Calculated properties

Q: What does PBEsol give for a thin (11-20)-oriented layer of HfSiC2 (roughly 10 angstroms thick, using the ordered phase's crystallographic axes, outermost hafnium atoms replaced by titanium)?
A: The electron affinity is 3.6 eV.

Task: estimate the LDA result for a substitutional Br impurity at the Cl site (Br_Cl) (next to 1 Mg and 2 Zn) in a sheet of Mg2ZnCl6 (1 in every 18 substituted).
Answer: electron affinity 3.2 eV

Q: What does PBE give for the (010) surface of HfSnO4 (Cmmm) (6.9 Å film)?
A: The electron affinity is 5.0 eV.

Q: What does PBE give for Mg2CdZnO4(11-20) (No. 160) (4.7 Å slab)?
A: The electron affinity is 4.1 eV.

Task: estimate the LAK result for a substitutional Sn impurity at the Sb site (Sn_Sb) in a sheet of BiSbSeTe2 (1 in every 4 substituted) (remark: doubtful).
Answer: electron affinity 4.7 eV

Task: estimate the HSE06@PBE result for BaPbS2(11-20) (No. 166) (8.7 Å slab).
Answer: electron affinity 1.7 eV

Q: What does r²SCAN give for ordered PbS0.5Te0.5(11-20) (No. 166) (4.4 Å slab)?
A: The electron affinity is 3.2 eV.

Q: What does LAK give for a sheet of In2TeS (remark: doubtful)?
A: The electron affinity is 3.8 eV.